Calculated properties

compound	space group	functional	width of the photon-energy range with hyperbolic dispersion [eV]	interband ε_2 averaged over 800–2500 nm
Bi1 C1 Zr2	P63/mmc	r2SCAN	0.00	28
In4 Pd3 Pt1	R-3m	r2SCAN	0.00	6.3
Ag3 Mg1 Y2	P-3m1	r2SCAN	0.00	29
TiAgZn	P4/nmm	r2SCAN	0.00	52
Ga1 Mg4 Rh1	C2/c	r2SCAN	0.00	63
In5 La1 Rh1	P4/mmm	r2SCAN	0.00	31
Al1 Mg2	C2/m	r2SCAN	0.00	73
Ni1 Pd1 Y4	C2/c	r2SCAN	0.00	37
In5 La4 Rh2	P2/m	r2SCAN	0.00	42
Au3 La2 Sn6	I4mm	r2SCAN	0.00	45
Ag2 Au1 Y2	I4/mmm	r2SCAN	0.00	25
Au2 In1 Lu2	P4/mbm	r2SCAN	0.00	41